DFT results

| compound | space group | system | experiment | method | remark | result |
|---|---|---|---|---|---|---|
| V4SiSb2 | I4/mcm | (101) surface, 10.5 Å film | - | WC | doubtful: it includes the strain energy of another functional's geometry | surface energy γ 1.8 J m-2 |
| Al1 As3 In7 Sb5 | #156 | neutral Sb vacancy (VSb) (site 5 of 5), 48-atom cell, from the pure elements | - | PBEsol | doubtful | formation energy E_f 1.7 eV |
| Bi1 Ca2 La1 O6(112̄0) surface | #148 | 9.0 Å film | - | r2SCAN | - | electron affinity (EA) 3.7 eV |
| Nb1 Te8 Zr3 | #166 | two-dimensional structure, 2 layers | - | rVV10 | doubtful | N(E) within ~0.2 eV of EF 0.309 states/eV per atom |
| Al3 As2 P1(010) surface | #36 | 10.3 Å film | - | PBEsol | - | electron affinity (EA) 4.0 eV |
| Nb1 O4 Rh1 | - | slab cut parallel to the (001) plane, about 13 Å thick (on the ordered crystal's own axes), with S for the outermost O | - | PBEsol | - | computed electronic band gap 0.2 eV |
| Co1 Rh4 V4 | #139 | Pd at the Rh position (Pd_Rh), 1 in 12 | - | HSE06 | - | ΔE_sub 0.7 eV |
| Mg1 O3 Ti1 | #2 | - | Mg1 O3 Ti1 (R-3): band gap = 3.7 eV (298 K) | HSE06 | - | computed electronic band gap 5.3 eV |
| Ir3 Ni1 Pt2 | #2 | - | - | PBEsol | - | volume 14 Å³/atom |
| LaNiO6I | P312 | - | - | PBEsol | - | ΔHf -1.5 eV atom⁻¹ |
| Al3 Pd1 Sr1 | - | slab cut parallel to the (100) plane, about 13 Å thick, with Mg for the outermost Al | - | HSE06 | - | computed electronic band gap 0.0 eV |
| Ni1 O4 Rb4(010) surface | #12 | 12.7 Å film | - | PBEsol | - | N(E) within ~0.2 eV of EF 0.934 states/eV per atom; spin polarisation near the Fermi level -99.84 %; largest single-site spin moment (m_max) 0.813 μ_B |
| La2 O6 Sc1 Y1 | #146 | Ti at the La position (TiLa) (site 2 of 2), 1 in 6 | - | MACE-MPA-0+D3(BJ) (machine-learned potential) | - | ΔE_sub 1.0 eV |
| Al3 Co4 Ni2 Ti3 | #99 | neutral antisite Ti on the Ni sublattice (TiNi) (13-fold site), 48-atom cell, from the pure elements | - | PBEsol | - | formation energy E_f 1.1 eV |
| Mg2CuGa8 | Cmmm | Sn substituting for Ga (site 2 of 3), 1 in 24 | - | PBEsol | - | N(E) within ~0.4 eV of EF 0.361 states/eV per atom |
| LaHBr2 | P63/mmc | sheet, 1 layer | - | HSEsol | - | computed smallest direct gap 5.221 eV |